DFT results

## C$_{4}$K$_{2}$N$_{4}$Ni [P2$_{1}$/c, monoclinic]
r²SCAN results
computed E$_{gap}$: 3.27 eV